First-principles data

Crystal  Space group  System  Method  Remark  Calculated band gap [eV]  experiment
InAl3As4  Amm2  -  mBJ  -  1.9  -
MoV$_2$O$_8$  Cmm2  +2% uniaxial strain along [100], other dimensions held  HSE06  -  2.2  -
CsNaK4I6  C2/m  -  DD-r2SCANH+SOC  -  6.0  -
In$_2$Sr$_2$O$_5$  I-42m  -  HSE06  -  3.0  -
CuAlSe$_2$ (copper aluminum diselenide)  R3m  -  LDA  -  0.0  CuAlSe2 (I-42d): band gap = 2.6 eV
TiAgYS$_4$  Imma  -  HSE06  -  0.8  -
CoNiCuSn2  P3m1  -  HSE12s+SOC  doubtful: the cell isn't fully relaxed  0.0  -
Ga$_5$InAs$_6$  P31m  -  r2SCAN  -  0.7  -